DFT results

- ZrO2 (P42/nmc), +1% uniaxial strain along [110], other dimensions held: PET-OMat-S (machine-learned potential) E_strain 1.500 meV/atom, σ (uniaxial, tension positive) 4.158 GPa